Simulation summary

With r²SCAN with spin-orbit coupling, we obtain for sulvanite Cu3NbTe4 [P-43m] a split-off energy of the valence edge in r2SCAN of 0.261 eV, a spin splitting at the valence edge in r2SCAN of 2 meV, a spin splitting at the conduction edge in r2SCAN of 2 meV, a Rashba coefficient of the conduction edge in r2SCAN of 0.11 eV Å and a share of the conduction edge's spins on one axis in r2SCAN of 50 %.